Calculated properties

crystal, space group, case, functional, "r_min(Cl–As), charge state q = +1 [Å]", displacement of Cl from the lattice site in charge state +1 [Å], "r_min(Cl–As), charge state q = 0 [Å]", displacement of Cl from the lattice site in charge state 0 [Å], "r_min(Cl–As), charge state q = -1 [Å]", displacement of Cl from the lattice site in charge state -1 [Å]
monoclinic As2Se3, P21/c, "Cl_Se, 4e site, 2-fold As coordination, ⟨d⟩ = 2.41 Å", DD-RSH-CAM, 2.22, 0.17, 2.22, 0.37, 2.21, 0.40